According to vdW-DF3-opt1, the (100) face of BaSc₂As₂ [I4/mmm] (8.8 Å film) has a density of states within about 0.2 eV of the Fermi energy of 1.232 states/eV per atom.
According to r²SCAN+rVV10, PtAuBi₂ [R3̄m] has a density of states within about 0.2 eV of the Fermi energy of 0.432 states/eV per atom and a Fermi velocity averaged over the Fermi surface of 9.442 10⁵ m/s.
At the BEEF-vdW level, Zr₄GaPN₂ [P6̄m2] shows a density of states within about 0.2 eV of the Fermi energy of 0.307 states/eV per atom.
According to optB88-vdW, the (110) face of CaYAuSn [F4̄3m] (7.8 Å film) (remark: doubtful) has a density of states within about 0.2 eV of the Fermi energy of 0.406 states/eV per atom.
According to r²SCAN, a film with its surfaces parallel to the (100) planes of Fe₄Pd₄Ni₅ (about 9 Å thick (on the ordered crystal's own axes), with Pt for the outermost Fe) has a density of states within about 0.2 eV of the Fermi energy of 0.705 states/eV per atom, a spin polarization near the Fermi level of -63.82 % and a maximum atom-resolved spin moment of 3.414 Bohr magnetons.
At the DFT-LDA level, the (11-20) surface of CaSn2 [R-3m] (4.4 Å film) shows a density of states within about 0.2 eV of the Fermi energy of 0.477 states/eV per atom.
At the HSE level, V₃Mo₂Cr₄ [P3̄m1] shows a density of states within about 0.2 eV of the Fermi energy of 0.426 states/eV per atom.
At the HSE03 level, the (100) face of TaNbWSi₆ [Fmm2] (6.9 Å film) shows a density of states within about 0.2 eV of the Fermi energy of 0.465 states/eV per atom.
At the HSE level, the (0001) face of Ba₂Sr₇ [P3̄m1] (12.3 Å film) (remark: doubtful) shows a density of states within about 0.2 eV of the Fermi energy of 1.259 states/eV per atom.
According to DFT-LDA, the (010) face of TiMnSb [Pnma] (3.8 Å film) (remark: doubtful) has a density of states within about 0.2 eV of the Fermi energy of 0.800 states/eV per atom, a spin polarization near the Fermi level of -85.79 % and a maximum atom-resolved spin moment of 3.824 Bohr magnetons.
According to rVV10, the (110) surface of TiWB2 [Amm2] (6.6 Å film) has a density of states within about 0.2 eV of the Fermi energy of 0.454 states/eV per atom.
According to GGA-PBEsol, the (110) face of Nb₂W₂Mo [Fmm2] (6.5 Å film) has a density of states within about 0.2 eV of the Fermi energy of 1.034 states/eV per atom.
At the r²SCAN level, the (010) face of In₂Te [Cmcm] (12.9 Å film) shows a density of states within about 0.2 eV of the Fermi energy of 0.339 states/eV per atom.
According to HSE, the (001) face of LaPtAl [Pnma] (11.7 Å film) has a density of states within about 0.2 eV of the Fermi energy of 0.570 states/eV per atom.
According to r²SCAN, a film with its surfaces parallel to the (112̄0) planes of TiSe (about 8 Å thick, with Te for the outermost Se) has a density of states within about 0.2 eV of the Fermi energy of 0.796 states/eV per atom.
At the GGA-PBEsol level, the (10-10) surface of BaZn [P63/mmc] (12.0 Å film) shows a density of states within about 0.2 eV of the Fermi energy of 0.913 states/eV per atom.
At the r²SCAN level, the (100) surface of Y2ScIn2 [P4/mbm] (7.8 Å film) shows a density of states within about 0.2 eV of the Fermi energy of 1.181 states/eV per atom.
According to v2-sregTM, the (001) face of Ta₈Pt [Fmmm] (6.8 Å film) has a density of states within about 0.2 eV of the Fermi energy of 1.425 states/eV per atom.
At the r²SCAN level, the (100) face of CuAl₁₁ [C2/m] (21.7 Å film) shows a density of states within about 0.2 eV of the Fermi energy of 0.361 states/eV per atom.
According to r²SCAN+SOC, SrCu2AsSb [P4/nmm] has a density of states within about 0.2 eV of the Fermi energy of 0.364 states/eV per atom.
According to optPBE-vdW, the (001) face of RhCo₂ [P4/nmm] (10.4 Å film) has a density of states within about 0.2 eV of the Fermi energy of 1.539 states/eV per atom, a spin polarization near the Fermi level of -36.93 % and a maximum atom-resolved spin moment of 1.732 Bohr magnetons.
At the HSEsol level, the (110) face of FeNi₅ [P4/mmm] (10.4 Å film) (remark: doubtful: the cells may be in different spin or electronic states, so their differences needn't come from the stated change) shows a density of states within about 0.2 eV of the Fermi energy of 0.287 states/eV per atom and a spin polarization near the Fermi level of -2.14 %.
According to r²SCAN, the (001) face of Y₂Zr₂N₃ [C2/m] (11.1 Å film) has a density of states within about 0.2 eV of the Fermi energy of 0.617 states/eV per atom.
At the SCAN+rVV10 level, the (0001) face of Rh₃Al₄ [R3̄m] (20.2 Å film) shows a density of states within about 0.2 eV of the Fermi energy of 0.447 states/eV per atom.